{"compound": "amorphous InGaZnO4 (cooled at 270 K/ps)", "system": "O atom (bonded to 1 In, 1 Ga and 2 Zn; 3.66 Å from the defect) at interstitial H (charge -1; as a hydroxyl; nearest metals In at 2.4 Å, In at 2.6 Å, Zn at 2.6 Å, Zn at 2.8 Å and Ga at 2.9 Å)", "method": "LAK on r²SCAN geometries", "remark": "such values missed their lab check; a learned potential made the glass; it may ionize in a larger cell; metals trap two of the electrons, and in HSE06 such forms are almost never as stable as charge +1; includes a lasting rearrangement of the glass", "¹⁷O quadrupole coupling C_Q (eQV_zz/h) [MHz]": -2.35}
{"compound": "a bilayer of WSiGeN4 (N-Ge-N-W-N-Si-N from the bottom) on MoSi2N4 midway between AbBcBbA BaAcAaB and AbBcBbA CbBaBbC stacking", "system": "sites lettered from the bottom, anions in capitals, strained to a common lattice", "method": "HSE06-D3(BJ) on r²SCAN+rVV10 geometries", "remark": "not checked against measurements; sensitive to the layer spacing, which this method didn't relax", "stacking energy relative to AbBcBbA BaAcAaB [meV per unit cell]": 46.89}
{"compound": "beta-Si3N4", "space_group": "P63/m", "system": "O on N's site next to interstitial H, on the N site with 3 Si neighbours at a mean 1.73 Å, net spin 1 μB at charge -1 and 0 μB at charge -2, in a metastable form at charge -2", "method": "DD-r²SCAN", "remark": "one charge is never the lowest (negative U); the pair isn't bound at some charges", "configuration coordinate displacement ΔQ for the -1/-2 transition [amu^½ Å]": 2.62, "largest shift in atomic position between the relaxed -1 and -2 charge states [angstrom]": 0.28}
{"compound": "gaseous BCl2(NC4H8)", "system": "name: dichloro(pyrrolidino)borane", "method": "CCSD(T)//ωB97X-D3(BJ)", "remark": "not checked against measurements; the ion is at best metastable; a dipole-bound anion wouldn't show in this basis", "adiabatic EA [eV]": -0.62}